Simulation summary

formula & case & theory & remark & result \\
\hline
amorphous In-Ga-Zn oxide (In:Ga:Zn = 2:1:3) & O atom (bonded to 1 In, 1 Ga and 1 Zn at 1.89 to 2.12 Å), defect-free, quenched sample 7 & r2SCAN & such values missed their lab check; a learned potential made the glass & nuclear quadrupole coupling constant C_Q of ¹⁷O 5.87 MHz; electric field gradient asymmetry parameter 0.61 \\
amorphous mixed oxide of indium, gallium and zinc in the atomic proportions 1:4:1 & O atom (bonded to 1 In and 2 Ga; 3.43 Å from the defect) at an O vacancy holding one H (charge -1; as H on metal; the missing O was bonded to 1 In, 1 Ga and 2 Zn; nearest metals Zn at 1.9 Å, Zn at 2.0 Å, Ga at 2.2 Å, In at 2.2 Å and Ga at 3.4 Å) & HSE06 on r²SCAN geometries & such values missed their lab check; a learned potential made the glass; metals trap two of the electrons, and in HSE06 such forms are almost never as stable as charge +1; includes a lasting rearrangement of the glass & nuclear quadrupole coupling constant C_Q of ¹⁷O 5.36 MHz \\
amorphous In-Ga-Zn oxide (In:Ga:Zn = 3:1:1) & O atom (bonded to 3 In and 1 Ga; 3.04 Å from the defect) at interstitial H (charge -1; as a hydroxyl; nearest metals Ga at 2.5 Å, In at 2.7 Å, Ga at 2.7 Å, In at 2.9 Å and Ga at 3.1 Å) & LAK on r²SCAN geometries & such values missed their lab check; a learned potential made the glass; it may ionize in a larger cell; metals trap two of the electrons, and in HSE06 such forms are almost never as stable as charge +1; includes a lasting rearrangement of the glass & nuclear quadrupole coupling constant C_Q of ¹⁷O 1.75 MHz \\
indium gallium oxide (amorphous, 1 In per 2 Ga) & O atom (bonded to 1 In and 2 Ga at 1.87 to 2.08 Å), melt-quench model no. 6, without defects & HSE06 on r²SCAN geometries & such values missed their lab check; a learned potential made the glass & nuclear quadrupole coupling constant C_Q of ¹⁷O 5.78 MHz \\
amorphous Ga-Zn oxide (Ga:Zn = 5:1) & O atom (bonded to 2 Ga and 1 Zn; to 3 Ga and 1 Zn without the defect; 3.62 Å from the defect) at an O vacancy (charge +2; the missing O was bonded to 3 Ga; nearest metals Ga at 2.2 Å, Ga at 2.5 Å, Ga at 2.6 Å, Ga at 3.1 Å and Zn at 3.1 Å) & r2SCAN & such values missed their lab check; a learned potential made the glass & nuclear quadrupole coupling constant C_Q of ¹⁷O 3.25 MHz; electric field gradient asymmetry parameter 0.64 \\
indium zinc oxide (amorphous, 1 In per 5 Zn) & O atom (bonded to 4 Zn; 2.99 Å from the defect) at an O vacancy holding one H (charge -1; as H on metal; the missing O was bonded to 1 In and 3 Zn; nearest metals Zn at 1.8 Å, Zn at 2.0 Å, Zn at 2.2 Å, In at 2.7 Å and Zn at 3.0 Å) & HSE06 on r²SCAN geometries & such values missed their lab check; a learned potential made the glass; it may ionize in a larger cell; metals trap two of the electrons, and in HSE06 such forms are almost never as stable as charge +1; includes a lasting rearrangement of the glass & nuclear quadrupole coupling constant C_Q of ¹⁷O -2.05 MHz \\
amorphous mixed oxide of indium, gallium and zinc in the atomic proportions 5:1:6 & O atom (bonded to 4 Zn at 1.91 to 2.00 Å), melt-quench model no. 7, without defects & HSE06 on r²SCAN geometries & such values missed their lab check; a learned potential made the glass & nuclear quadrupole coupling constant C_Q of ¹⁷O -2.15 MHz \\
amorphous mixed oxide of indium, gallium and zinc in the atomic proportions 1:3:6 & O atom (bonded to 1 Ga and 2 Zn; 3.51 Å from the defect) at an O vacancy (charge 0; the missing O was bonded to 4 Zn; nearest metals Zn at 1.6 Å, Zn at 1.8 Å, Zn at 1.8 Å, Zn at 2.9 Å and Zn at 3.1 Å) & r2SCAN & such values missed their lab check; a learned potential made the glass & nuclear quadrupole coupling constant C_Q of ¹⁷O -2.92 MHz; electric field gradient asymmetry parameter 0.36 \\